At the HSE06 level, the fluorine-vacancy pair (F_O–v_Al) in alpha-aluminum oxide (space group #167) (charge 0, spin 1, about C1 symmetry, nucleus: Al with 6 O at 1.84 to 2.00 Å, 1.87 Å from the atom with the most spin) (remark: the isotropic part lacks core polarization) shows a smallest-magnitude principal component of A(²⁷Al) of -8.87 MHz, an aluminum-27 A-tensor principal value ranked second by magnitude of -10.3 MHz and a ²⁷Al principal hyperfine constant A_ii (largest in magnitude) of -10.9 MHz.